Within LAK on r²SCAN geometries, an O atom (bonded to 1 In, 2 Ga and 1 Zn; 2.88 Å from the defect) at an O vacancy holding one H (charge +1; as H on metal; the missing O was bonded to 2 In, 1 Ga and 1 Zn; nearest metals In at 2.0 Å, Zn at 2.1 Å, Ga at 2.2 Å, In at 2.8 Å and Zn at 3.2 Å) in InGaZnO4 (amorphous) (remark: such values missed their lab check; a learned potential made the glass) is found to have a nuclear quadrupole coupling constant C_Q of ¹⁷O of -2.60 MHz.